HfTa3C4 [Pm-3m] was studied in r2SCAN meta-GGA, where its shear modulus of elasticity equals 228 GPa and its Young's modulus of elasticity equals 551 GPa.

MgGa2GeO6 [R3] was studied in r2SCAN meta-GGA, where its shear modulus of elasticity equals 106 GPa and its Young's modulus of elasticity equals 272 GPa.

PtGaAl [R-3m] was studied in r2SCAN meta-GGA, where its shear modulus of elasticity equals 27 GPa and its Young's modulus of elasticity equals 76 GPa.

Within r2SCAN meta-GGA, CaBe2N2 [I4/mcm] is found to have a shear modulus of elasticity of 58 GPa and a Young's modulus of elasticity of 151 GPa.

Ti12Tl5C8 [P-6m2] was studied in r2SCAN meta-GGA, where its shear modulus of elasticity equals 100 GPa and its Young's modulus of elasticity equals 244 GPa.

Within r2SCAN meta-GGA, Nb2GeB2 [Pmmn] is found to have a shear modulus of elasticity of 173 GPa and a Young's modulus of elasticity of 413 GPa.

Sr10PbBi4HfO24 [P-1] was studied in r2SCAN meta-GGA, where its shear modulus of elasticity equals 57 GPa and its Young's modulus of elasticity equals 147 GPa.

BeCN2 [P-3c1] was studied in r2SCAN meta-GGA, where its shear modulus of elasticity equals 78 GPa and its Young's modulus of elasticity equals 194 GPa.

NbRh5 [Cmmm] was studied in r2SCAN meta-GGA, where its shear modulus of elasticity equals 147 GPa and its Young's modulus of elasticity equals 374 GPa.

Within r2SCAN+rVV10, K2Mo6Se3S3 [P-3] is found to have a shear modulus of elasticity of 24 GPa and a Young's modulus of elasticity of 61 GPa.

Pb3Ti2O7 [Pmm2] was studied in r2SCAN+rVV10, where its shear modulus of elasticity equals 39 GPa and its Young's modulus of elasticity equals 99 GPa.

Within r2SCAN+rVV10, Ga10Se13 [R3] is found to have a shear modulus of elasticity of 16 GPa and a Young's modulus of elasticity of 41 GPa.